Computed values

zircon-type hafnium(IV) silicate, substitutional B impurity at the Si site (B_Si), charge +1, spin 1, about C2v symmetry, nucleus: O with 1 B at 1.55 Å and 2 Hf at 2.32 to 2.46 Å, with the most spin, mean of 2 alike / r2SCAN on HSE06 geometries (remark: a lower, rearranged state exists; in a test radical the isotropic part was over 25% off the all-electron value) / isotropic ¹⁷O HFCC: -46.7 MHz / ¹⁷O dipolar hyperfine coupling T (A∥ = a_iso + 2T): -57.5 MHz
amorphous SiO2 with 4.1×10¹⁴ OH/cm², HfCl4 adsorbed on a full inhibitor layer of trimethoxy(phenyl)silane (bound by SiPh(OMe)3 + H* → SiC8H11O2* + CH4O; 2.1 per nm²), 1.45 nm² supercell, gas pressure 10 Pa / transition-state theory on rev-vdW-DF2//r2SCAN+rVV10 (remark: not checked against measurements; one patch of a glass that a learned potential made; the slab has a lower form; with estimated vibrations) / log10 θ_mol,eq (fractional, non-reactive) at 250 °C: -4.4
SiO adsorbed on Si-terminated NiSi2(111) / rev-vdW-DF2 / nearest surface Si distance from adsorbate O: 1.68 Å / nearest surface Ni distance from adsorbate Si: 2.49 Å / shortest bond between an Si atom of the adsorbate and an Si atom of the surface: 2.50 Å / O–Si bond distance in the adsorbate: 1.73 Å
amorphous In-Ga-Zn oxide (In:Ga:Zn = 3:1:1), In atom (bonded to 6 O; 3.74 Å from the defect) at an O vacancy holding one H (charge +1; as H on metal; the missing O was bonded to 2 In and 2 Zn; nearest metals Zn at 2.0 Å, In at 2.1 Å, In at 2.4 Å, Zn at 2.6 Å and Zn at 3.1 Å) / r2SCAN meta-GGA (remark: such values missed their lab check, which had only other elements; a learned potential made the glass) / C_Q(¹¹⁵In): -281 MHz / electric-field-gradient (EFG) asymmetry η: 0.52